Q: What does DFT (r2SCAN) give for tetragonal Ni8Sb [I4/mmm, tetragonal]?
A: The mean density of states in a window of roughly ±0.2 eV centred on E_F is 1.063 states/eV per atom, the spin polarization near the Fermi level is -62.98 % and the maximum local spin moment is 0.621 μB.

Q: What does hybrid DFT (HSE06) give for neutral Cu_Ni in orthorhombic Pt2NiCu5 [Pbam, orthorhombic] (32-atom cell, chemical potentials of the pure elements) (remark: doubtful: it includes the strain energy of another functional's geometry)?
A: The formation energy is -0.4 eV.

Task: estimate the hybrid DFT (HSE06) result for a neutral Se vacancy (next to 3 Al) in a sheet of InAlSe3 (45-atom cell) (remark: doubtful).
Answer: EA 5.7 eV

Q: What does GW (G0W0@r2SCAN) give for orthorhombic Al7P2As5 [Imm2, orthorhombic]?
A: The computed largest gap near E_F is 2.053 eV and the computed E_gap (HOMO-LUMO) is 2.053 eV.

Task: estimate the BEEF-vdW result for Cl_S (site 1 of 4) in monoclinic CsCr5S8 [C2/m, monoclinic] (Cl doping level: 12.5%) (remark: not the ground state).
Answer: net spin magnetic moment per cell 16 μB and maximum local spin moment 3.252 μB

Q: What does rVV10 give for Rh_Bi (site 2 of 2) in trigonal GeBi4Te7 [P-3m1, trigonal] (site fraction 1/16)?
A: The computed largest gap near E_F is 0.347 eV and the computed E_gap (HOMO-LUMO) is 0.347 eV.
As measured, undoped GeBi4Te7 (P-3m1) has a band gap of 0.22 eV (0 K).

Q: What does DFT (PBEsol) give for Ga_Hg (site 1 of 3) in monoclinic CrHg5O6 [C2/c, monoclinic] (site fraction 1/10)?
A: The substitutional energy is -2.9 eV.

Q: What does hybrid DFT (HSE06) give for Al_Sc (site 2 of 3) in triclinic Sc5SeS5 [P-1, triclinic] (site fraction 1/15)?
A: The mean density of states in a window of roughly ±0.4 eV centred on E_F is 0.296 states/eV per atom.

Q: What does HSE06+D3 give for a 2D slab of trigonal RhPCl2 [P3m1, trigonal] (number of layers: 2) (remark: doubtful)?
A: The EA is 5.4 eV.

Q: What does DFT (PBEsol) give for tetragonal CdHg4SSe4 [I-4m2, tetragonal]?
A: The E_f is -0.3 eV atom⁻¹.

Q: What does DFT (LDA) give for Zn_Ni in tetragonal Pt5NiP [P4/mmm, tetragonal] (site fraction 1/4) (remark: doubtful: it includes the strain energy of another functional's geometry)?
A: The substitutional energy is -1.4 eV.

Task: estimate the PBE0 result for neutral Vac_As in orthorhombic AlB2PAs2 [Imm2, orthorhombic] (30-site supercell).
Answer: net spin magnetic moment per cell 1 μB and maximum local spin moment 0.233 μB